First-principles data

formula	case	method	minimum Bi–Bi distance within the cluster [angstrom]	distance to the nearest surface Al atom [angstrom]	Hirshfeld net spin population N↑ − N↓ of the cluster [μ_B]	adhesion energy from a single-point free-cluster reference at the supported geometry (positive if bound) [eV]
6-atom Bi nucleus on an Al(111) substrate	lowest heaped or upright form	r²SCAN+rVV10	3.01	2.78	0.0	8.58